Calculated properties

NaAuS2 [Amm2] | r²SCAN, of the electrons alone, at long wavelengths | refractive index anisotropy (Δn) 1.313
K3Cu3P2 [Cmcm] | r²SCAN, of the electrons alone, at long wavelengths | refractive index anisotropy (Δn) 0.304 | RI 2.529